Computed values

According to GGA-PBEsol, P21/c ZrO2 with 6.25% of the cations replaced by Mg and 6.25% by W (fully relaxed Zr28Mg2W2O64 supercell, one special quasi-random structure) (remark: not checked against measurements) has a mean optical permittivity of 5.37. At the DFT-LDA level, charge-compensated Li-doped tetragonal Hf0.5Zr0.5O2 (P42/nmc) with Li on 6.25% of cation sites and vacancies on 4.69% of O sites (fully relaxed Hf15Zr15Li2O61 supercell, one special quasi-random structure) (remark: not checked against measurements; the tetragonal cell is distorted, and is tetragonal only on average; the cell is held, and may deform if free; the atoms moved further after the cell was relaxed, which leaves some stress; nearer to cubic than to tetragonal) shows a mean optical permittivity of 5.15.